DFT results

Crystal & Space group & Case & Functional & Result \\
\hline
Cs2PbZn2S4 & C2/m & - & DFT (r2SCAN) & calculated band gap 1.90 eV \\
wurtz-stannite MgCu2SiS4 & - & Ge atom occupying a Mg lattice site (GeMg), site fraction 1/4 & hybrid DFT (HSE06) & lattice constant a 7.761 Å; lattice constant b 6.404 Å; lattice constant c 6.162 Å; mean distance from the doped site to its 4 nearest neighbours 2.584 Å; change in volume per atom 0.884 % \\